Computed values

SnTiO4 in I-4m2, No. 119
functional: r²SCAN
mean on site force constant (Ti): 323 N/m
mean on site force constant (Sn): 458 N/m
mean on site force constant (O): 229 N/m

TeO2 in P-1
functional: r²SCAN+rVV10
mean on site force constant (Te): 377 N/m
mean on site force constant (O): 189 N/m

ordered Ba1.5Sr0.5MgSi2O7 in Cm, No. 8
functional: r²SCAN
mean on site force constant (Ba): 114 N/m
mean on site force constant (Sr): 105 N/m
mean on site force constant (Mg): 210 N/m
mean on site force constant (Si): 736 N/m
mean on site force constant (O): 283 N/m

ordered AgCd0.5Zn1.5GaS4 in P1, No. 1
functional: r²SCAN
mean on site force constant (Ag): 50 N/m
mean on site force constant (Cd): 101 N/m
mean on site force constant (Zn): 101 N/m
mean on site force constant (Ga): 184 N/m
mean on site force constant (S): 148 N/m